DFT results

According to DFT-PBEsol, Zn_Ag in AgAuSb in P4/nmm, no. 129 (1-in-8 replacement) has a lattice parameter a of 4.385 Å, a lattice constant c of 6.430 Å, an average distance from the dopant site to its 9 nearest neighbors of 2.917 Å and a change in average atomic volume of -0.138 %.
At the PBE+D3(BJ) level, I_Se (site 1 of 3) in GaIn3Se3S in P3m1, no. 156 (1-in-12 replacement) shows a lattice parameter a of 3.944 Å, a lattice constant c of 16.60 Å, an average distance from the dopant site to its 3 nearest neighbors of 2.961 Å and a change in average atomic volume of 1.437 %.
According to DFT (LDA), ordered W0.25Mo0.75N in P-3m1, no. 164 has a lattice parameter a of 2.820 Å and a lattice constant c of 11.31 Å.
At the DFT-PBEsol level, Zr_Ti in VTiBe4 in F-43m, no. 216 (12.5% Zr-doped) shows a lattice parameter a of 6.284 Å, an average distance from the dopant site to its 16 nearest neighbors of 2.680 Å and a change in average atomic volume of 1.333 %.